Ga2CaAs2O7 in No. 155
functional: DFT (LDA)
remark: doubtful: it includes the strain energy of another functional's geometry
energy of formation: -2.11 eV/atom

ZrAsP in No. 129
functional: PET-OMat-S (machine-learned potential)
energy of formation: -0.92 eV/atom

Cu2Sn2Ca3As4 in No. 164
functional: DFT-HSE06
energy of formation: -0.76 eV/atom

Cu2IrMg6 in No. 164
functional: AM05
energy of formation: -0.03 eV/atom

RuTi2 in No. 63
functional: OFR2
energy of formation: -0.54 eV/atom

RhPdAs in P4/nmm
functional: SOGGA11
energy of formation: -0.54 eV/atom

Ga2CuPd3 in No. 123
functional: DFT-PBEsol
energy of formation: -0.50 eV/atom

AlSc2Cu3O6 in No. 12
functional: r2SCAN-L
remark: doubtful: it includes the strain energy of another functional's geometry
energy of formation: -2.41 eV/atom

ZrSnI4Cl2 in No. 2
functional: DFT-PBEsol
energy of formation: -1.14 eV/atom

MoHf2VC4 in No. 47
functional: DFT-PBEsol
energy of formation: -0.52 eV/atom

V3Ta2TiN6 in No. 156
functional: DFT-r2SCAN
energy of formation: -1.33 eV/atom

CuInSTe in I212121
functional: PET-MAD-S 1.6 (machine-learned potential)
energy of formation: -0.48 eV/atom

BiEu2Sb2 in No. 71
functional: DFT-PBEsol
energy of formation: -0.87 eV/atom

ordered CuGa0.5Al0.5O2 in No. 51
functional: BLYP+D3
energy of formation: -1.85 eV/atom

ordered Ga0.5Al2.5N2P in No. 156
functional: rMS-RPBEl
energy of formation: -0.72 eV/atom

GaNaSbH in No. 156
functional: DFT-PBEsol
energy of formation: -0.23 eV/atom

GaZn2V in No. 123
functional: SCAN
remark: doubtful: it includes the strain energy of another functional's geometry
energy of formation: -0.20 eV/atom

Cd2Hg2SnS5 in No. 44
functional: DFT (LDA)
remark: doubtful: it includes the strain energy of another functional's geometry
energy of formation: -0.36 eV/atom

V2MoIr in Fm-3m
functional: DFT-HSE06
energy of formation: -0.44 eV/atom

SrGe4O9 in C2
functional: BLYP+D3(BJ)
energy of formation: -1.99 eV/atom

VCsBr6 in No. 12
functional: PET-OMat-S (machine-learned potential)
energy of formation: -1.10 eV/atom

Nb2SiP in No. 99
functional: DFT-r2SCAN
energy of formation: -0.57 eV/atom

MgZr2Ti in P4/mmm
functional: DFT-r2SCAN
energy of formation: 0.00 eV/atom

Ti2Ag4Ni2B in I4/mmm
functional: SevenNet-l3i5 (machine-learned potential)
energy of formation: 0.19 eV/atom